DFT results

PBEsol ΔSCF on r2SCAN+rVV10 geometries run on bare NiAl(110), S atom (in F3S; bonded to 3 F, and to Ni of the surface) of reacted SF6 (split into F3S (on Ni) and 3 × F (on Al)), coverage 1.08 per nm² (remark: its lab check passed, but had no case like this; other products may be lower) finished: S 2p3/2 binding energy (referenced to the Fermi level, calibrated to one measured line) = 167.24 eV